r²SCAN predicts that In2Ga3As4P (space group I-4m2) has a hole mass (harmonic mean over directions) of 0.106 m_e. r²SCAN predicts that LiCuAl2SeTe3 (space group P1) has a hole mass (harmonic mean over directions) of 0.484 m_e, a highest zone-centre vibration of the computed cell of 363.8 cm⁻¹ and an energy of mixing from Cu2Al2SeTe3 and Li2Al2SeTe3 in the C2 structure of 8.366 meV/atom. r²SCAN gives LaGd2Al3Te6 (space group P1) (remark: doubtful: the gap is so narrow that the bands may be inverted) a hole mass (harmonic mean over directions) of 0.073 m_e. DFT-LDA predicts that MgCu2SiS3Se (space group Cm) has a hole mass (harmonic mean over directions) of 0.516 m_e. DFT-LDA gives Li4NCl (space group R-3m) (+1% equibiaxial strain in (0001), other strain components zero) (remark: doubtful) a hole mass (harmonic mean over directions) of 0.957 m_e. LDA+U gives Cs3CuF6 (space group P-1) (remark: doubtful) a hole mass (harmonic mean over directions) of 1.856 m_e. r²SCAN predicts that PbSiS2Se2 (space group C2) has a hole mass (harmonic mean over directions) of 0.601 m_e. vdW-DF-cx gives Li2ZnBr3Cl (space group Cm) (remark: doubtful) a hole mass (harmonic mean over directions) of 1.820 m_e. r²SCAN gives CsSrCO3F (space group P-6m2) (remark: doubtful) a hole mass (harmonic mean over directions) of 2.117 m_e. r²SCAN gives FrKCl2 (space group R-3m) (remark: doubtful) a hole mass (harmonic mean over directions) of 1.636 m_e. MS0 gives ordered Hf0.25Ti0.75Se2 (space group P1) a hole mass (harmonic mean over directions) of 0.361 m_e and an energy of mixing from HfSe2 and TiSe2 in the P21/c structure of 7.535 meV/atom. r²SCAN predicts that zinc zirconate (space group R3c) (remark: doubtful) has a hole mass (harmonic mean over directions) of 2.998 m_e. r2SCAN-L gives KNaTiWN4 (space group I-4) a hole mass (harmonic mean over directions) of 1.390 m_e. TASK predicts that TiTeHI (space group R3m) has a hole mass (harmonic mean over directions) of 0.819 m_e. r²SCAN gives CaMgS2 (space group P4/mmm) a hole mass (harmonic mean over directions) of 0.495 m_e and an energy relative to the R-3m structure of 55.36 meV/atom. r2SCAN+D3(BJ) gives ordered Sr0.8Ca0.2O (space group I4/m) a hole mass (harmonic mean over directions) of 0.901 m_e. DFT-LDA gives LiMgN3O6 (space group R3m) a hole mass (harmonic mean over directions) of 2.463 m_e. AM05 predicts that KIBr2 (space group R-3m) has a hole mass (harmonic mean over directions) of 1.266 m_e, a shear modulus (Hill average) of 3.06 GPa, a Young's modulus (Hill average) of 8.43 GPa, an elastic constant C11 of 19.79 GPa and an elastic constant C12 of 14.51 GPa. r²SCAN gives Bi2InSbSe6 (space group Pm) a hole mass (harmonic mean over directions) of 0.772 m_e, a highest zone-centre vibration of the computed cell of 201.0 cm⁻¹ and an energy of mixing from BiSbSe3 and BiInSe3 in the P21/m structure of 7.731 meV/atom. GGA-PBEsol predicts that ordered Cs0.5Na0.5ZnSb (space group P-3m1) has a hole mass (harmonic mean over directions) of 0.104 m_e, a shear modulus (Hill average) of 19.09 GPa, a Young's modulus (Hill average) of 46.29 GPa, an elastic constant C11 of 88.56 GPa and an elastic constant C12 of 25.79 GPa. HSE gives HgIn4As4Se (space group R3m) (remark: doubtful: the gap is so narrow that the bands may be inverted) a hole mass (harmonic mean over directions) of 0.069 m_e. r²SCAN gives Sr2RuInO6 (space group Fm-3m) (remark: not the ground state; doubtful) a hole mass (harmonic mean over directions) of 1.829 m_e. mBEEF predicts that Sr2LuAsO6 (space group Fm-3m) has a hole mass (harmonic mean over directions) of 1.505 m_e. SCAN predicts that ordered MgPbS0.5Se1.5 (space group P3m1) has a hole mass (harmonic mean over directions) of 0.581 m_e. MS-PBEl gives Ba2CdWO6 (space group I4/m) (remark: doubtful) a hole mass (harmonic mean over directions) of 1.030 m_e. r2SCAN+D3(BJ)-ATM gives BeMg3S4 (space group Cm) a hole mass (harmonic mean over directions) of 0.727 m_e. HISS predicts that Rb2CrH5 (space group P4/mmm) (remark: not the ground state) has a hole mass (harmonic mean over directions) of 1.090 m_e, a shear modulus (Hill average) of 14.41 GPa, a Young's modulus (Hill average) of 35.07 GPa, an elastic constant C11 of 41.77 GPa, an elastic constant C12 of 3.63 GPa and an elastic constant C13 of 9.87 GPa. rSCAN predicts that YHBr2 (space group P63/mmc) has a hole mass (harmonic mean over directions) of 1.717 m_e. r2SCAN+D3(BJ)-ATM gives Mg2LaTaO6 (space group P21/c) (remark: doubtful) a hole mass (harmonic mean over directions) of 1.058 m_e. r2SCAN+D3(BJ) gives K4SeSO6 (space group P3m1) (remark: doubtful) a hole mass (harmonic mean over directions) of 6.176 m_e. N12 predicts that BaGa2Te4 (space group P4/nbm) has a hole mass (harmonic mean over directions) of 0.296 m_e and a highest zone-centre vibration of the computed cell of 230.3 cm⁻¹. HSE gives K4H2ClBr (space group P2/m) (remark: doubtful) a hole mass (harmonic mean over directions) of 3.503 m_e.